DFT results

CuAg4 (I4/mmm) | r2SCAN | shear modulus: 32.7 GPa | Young's modulus: 89.3 GPa | Poisson ratio: 0.37 | density: 10.2 g/cm³ | hydrostatic bulk modulus: 111 GPa | universal anisotropy index: 1.2
CaNi2In9 (P6/mmm) | r2SCAN | shear modulus: 13.7 GPa | Young's modulus: 38.1 GPa | Poisson ratio: 0.39 | density: 7.08 g/cm³ | hydrostatic bulk modulus: 57.8 GPa | universal anisotropy index: 1.1
NiLa<sub>2</sub>N<sub>3</sub> (Immm, no. 71) | r2SCAN | shear modulus: 82.8 GPa | Young's modulus: 211 GPa | Poisson ratio: 0.27 | density: 7.12 g/cm³ | hydrostatic bulk modulus: 155 GPa | universal anisotropy index: 0.10
Ag<sub>4</sub>Sc<sub>5</sub>La (P4/mmm, no. 123) | r2SCAN | shear modulus: 31.7 GPa | Young's modulus: 81.8 GPa | Poisson ratio: 0.29 | density: 5.97 g/cm³ | hydrostatic bulk modulus: 65.3 GPa | universal anisotropy index: 0.39
Pd<sub>2</sub>Y<sub>2</sub>O<sub>5</sub> (P4<sub>2</sub>/m, no. 84) | r2SCAN | shear modulus: 49.9 GPa | Young's modulus: 136 GPa | Poisson ratio: 0.36 | density: 6.97 g/cm³ | hydrostatic bulk modulus: 156 GPa | universal anisotropy index: 2.5
Fe2MnSi (P4/mmm) | r2SCAN | shear modulus: 91.3 GPa | Young's modulus: 236 GPa | Poisson ratio: 0.29 | density: 6.94 g/cm³ | hydrostatic bulk modulus: 191 GPa | universal anisotropy index: 1.7
Rh2CuAl (Fm-3m) | r2SCAN | shear modulus: 91.7 GPa | Young's modulus: 241 GPa | Poisson ratio: 0.31 | density: 9.49 g/cm³ | hydrostatic bulk modulus: 214 GPa | universal anisotropy index: 0.87
Nb2VFe5B2 (P4/mbm) | r2SCAN | shear modulus: 138 GPa | Young's modulus: 331 GPa | Poisson ratio: 0.20 | density: 8.10 g/cm³ | hydrostatic bulk modulus: 176 GPa | universal anisotropy index: 0.45